Calculated properties

## Y2GaSnGe (space group P21/m), Li substituting for Ga, 1 in 6
r2SCAN+SOC results
remark: doubtful: it includes the strain energy of another functional's geometry
substitutional energy: 0.84 eV

## Al$_2$Ga$_5$As$_6$Sb (space group R3m), Sn dopant on an Al site (SnAl) (next to 4 As), sublattice concentration 1/6
GGA-PBEsol results
remark: doubtful: it relaxed to a cell whose proportions differ from the given one's by over 8%
substitutional energy: 1.40 eV

## Bi$_3$CuLa$_5$ (space group P6$_3$/mcm), Pd dopant on a Cu site (PdCu), sublattice concentration 1/4
r2SCAN meta-GGA results
substitutional energy: -1.45 eV

## Cd$_2$Ba$_2$As$_3$ (space group C2/m), Zn dopant on a Cd site (ZnCd) (site 2 of 2), sublattice concentration 1/12
r2SCAN meta-GGA results
substitutional energy: 0.09 eV

## KFeAs (space group P4/nmm), Cu substituting for Fe, 1 in 8
mBEEF results
remark: doubtful: it includes the strain energy of another functional's geometry
substitutional energy: -1.42 eV

## Zn$_3$Mg$_2$O$_5$ (space group Cm), Mn dopant on a Zn site (MnZn) (site 1 of 2), sublattice concentration 1/9
GGA-PBEsol results
remark: doubtful: it relaxed to a cell whose proportions differ from the given one's by over 8%
substitutional energy: 0.48 eV

## Ta$_2$PtS$_6$ (space group C2/m), Br dopant on a S site (BrS) (site 2 of 3), sublattice concentration 1/18
r2SCAN+D3(BJ) results
substitutional energy: 0.50 eV

## In$_2$ScN$_3$ (space group Cc), Mg dopant on an In site (MgIn) (site 2 of 2), sublattice concentration 1/12
r2SCAN meta-GGA results
substitutional energy: 0.28 eV

## Al$_2$GaCr (space group I4/mmm), Co dopant on a Cr site (CoCr), sublattice concentration 1/8
r2SCAN meta-GGA results
substitutional energy: 0.38 eV

## ZnScY$_2$ (space group P4mm), Lu dopant on an Y site (LuY) (next to 1 Sc, 8 Y and 4 Zn), sublattice concentration 1/16
r2SCAN+SOC results
remark: doubtful: it includes the strain energy of another functional's geometry
substitutional energy: 0.02 eV

## AlZn$_2$Rh$_4$Ti (space group P4/mmm), Ta dopant on a Ti site (TaTi), sublattice concentration 1/4
rMS-RPBEl results
remark: doubtful: it includes the strain energy of another functional's geometry
substitutional energy: 0.58 eV

## chalcopyrite copper aluminum ditelluride, Ge dopant on a Te site (GeTe), sublattice concentration 1/16
r2SCAN meta-GGA results
substitutional energy: 2.27 eV